Calculated properties

HSEsol predicts that an ultrathin sheet of ordered Sn0.5Ge0.5Se (+2.4% in-plane biaxial strain) has an ionization energy of 5.44 eV.
SCAN predicts that an ultrathin sheet of GeSc2Te4 (uniaxial Δa/a0 = +0.8%, with a the shortest lattice vector) has an ionization energy of 5.51 eV.
HSE06@PBE gives an ultrathin sheet of WO2 (tungsten oxide) an ionization energy of 6.71 eV.
hybrid DFT (HSE06) predicts that an ultrathin sheet of NiCl2 (nickel chloride) (+1.2% in-plane biaxial strain) has an ionization energy of 8.02 eV.
hybrid DFT (HSE06) predicts that an ultrathin sheet of GdLaBr6 (gadolinium lanthanum bromide) (in the unit cell of GdYBr6) has an ionization energy of 8.42 eV.
PBE0@PBE gives an ultrathin sheet of MgPbO2 (magnesium lead oxide) (remark: doubtful) an ionization energy of 5.65 eV.
hybrid DFT (HSE06) gives a sheet of WMoO6 (+0.5% uniaxial strain along a shortest lattice vector) (remark: doubtful) an ionization energy of 9.22 eV.
DFT-PBE predicts that an ultrathin sheet of GeS has an ionization energy of 5.12 eV.
rSCAN gives an ultrathin sheet of ScTeCl (in the unit cell of GaTeCl) an ionization energy of 7.51 eV.
DFT (r2SCAN) predicts that an ultrathin sheet of CdTeMoO6 has an ionization energy of 8.33 eV.
PBE0@PBE gives an ultrathin sheet of PtTe2 (platinum telluride) (uniaxially strained by +2.25% along a shortest lattice vector, transverse dimensions unchanged) an ionization energy of 5.38 eV.
DFT-PBEsol gives an ultrathin sheet of BiSb3Se4Te2 (-0.8% in-plane biaxial strain) an ionization energy of 5.59 eV.
DFT-PBE gives an ultrathin sheet of SnPtSe2S2 (+1.5% in-plane biaxial strain) an ionization energy of 5.55 eV.
r2SCAN+D3(BJ) gives an ultrathin sheet of ordered Bi2Te1.5Se1.5 (+2.25% in-plane biaxial strain) an ionization energy of 5.99 eV.
DFT (LDA) predicts that an ultrathin sheet of MoSTe (+1.5% in-plane biaxial strain) (remark: doubtful) has an ionization energy of 4.45 eV.
DFT (r2SCAN) predicts that a sheet of GeSe has an ionization energy of 4.63 eV.
SCAN predicts that a sheet of SnSSe (+4.8% biaxial strain in its plane) (remark: doubtful) has an ionization energy of 6.80 eV.
PBE0@PBE gives an ultrathin sheet of GeBiSbTe4 (+1% in-plane biaxial strain) (remark: doubtful) an ionization energy of 5.21 eV.
HSE03 gives an ultrathin sheet of ZrSn2S6 (zirconium tin sulfide) (in the unit cell of TiSn2S6) an ionization energy of 7.02 eV.
DFT (r2SCAN) gives an ultrathin sheet of SnCdSe2 (tin cadmium selenide) (uniaxial Δa/a0 = +1.5%, with a the shortest lattice vector) (remark: doubtful) an ionization energy of 5.69 eV.
WC gives an ultrathin sheet of BiSbSeTe2 (+2% in-plane biaxial strain) an ionization energy of 4.56 eV.
HSE06@PBE gives a sheet of Bi2Se2Te an ionization energy of 6.15 eV.
r2SCAN+D3(BJ) predicts that an ultrathin sheet of NaSbSeTe (uniaxial Δa/a0 = +1.2%, with a the shortest lattice vector) has an ionization energy of 4.78 eV.
SCAN gives an ultrathin sheet of MnBi2Te4 (manganese bismuth telluride) (+3% in-plane biaxial strain) an ionization energy of 5.20 eV.